DFT results

formula & space group & case & functional & remark & highest optical phonon frequency at Γ [cm^-1] \\
\hline
Ba2Au & P-3m1 & +3% shear strain between [11-20] and [0001] & PET-OMat-S (machine-learned potential) & without LO-TO splitting & 107 \\
K2MoO2S2 & C2/c & - & PBEsol & without LO-TO splitting & 868 \\
trigonal HfZr$_2$S$_3$Se$_3$ & P3m1 & lattice fixed to that of TiZr$_2$S$_3$Se$_3$ & r2SCAN+rVV10 & without LO-TO splitting & 342 \\
Zr8In & I4/mmm & - & r2SCAN & without LO-TO splitting & 181 \\
rhombohedral Cd$_4$Zn$_3$S$_5$Te$_2$ & R3m & under an applied pressure of 4.5 GPa & PET-MAD-S 1.6 (machine-learned potential) & without LO-TO splitting & 345 \\
In3GaAs4 & P-4m2 & - & PET-OMAD-S (machine-learned potential) & without LO-TO splitting & 237 \\
tetragonal Pt-Au compound Pt$_5$Au & P4/mmm & - & SG4 & without LO-TO splitting & 194 \\
monoclinic Ta-Sn-Pb compound Ta$_9$Sn$_2$Pb & C2/m & - & PBEsol & without LO-TO splitting & 210 \\
tetragonal Al$_4$PAsSb$_2$ & P$\bar{4}$m2 & - & LDA & without LO-TO splitting & 397 \\
hexagonal Ba-Ni-In compound BaNiIn & P$\bar{6}$m2 & - & PBEsol & without LO-TO splitting & 182 \\
HfTi3Ge2 & I4mm & - & PET-OMAD-S (machine-learned potential) & without LO-TO splitting & 321 \\
hexagonal La-Cu-Sn compound LaCu$_2$Sn$_3$ & P6/mmm & lattice fixed to that of LaCu$_2$Ga$_3$ & PBEsol & without LO-TO splitting & 357 \\
rhombohedral TiNBr & R$\bar{3}$m & - & MACE-MPA-0+D3(BJ) (machine-learned potential) & without LO-TO splitting & 523 \\
tetragonal niobium molybdenum nitride NbMoN & P4/nmm & biaxially strained by -1% in the (001) plane & PBEsol & without LO-TO splitting & 583 \\
tetragonal nickel palladium zinc arsenide NiPdZn$_2$As$_2$ & P$\bar{4}$m2 & - & PET-OMat-S (machine-learned potential) & without LO-TO splitting & 218 \\
Hf2ZrSSe5 & Cm & -2% biaxial strain in the (001) plane & HSE06+D3 & without LO-TO splitting & 311 \\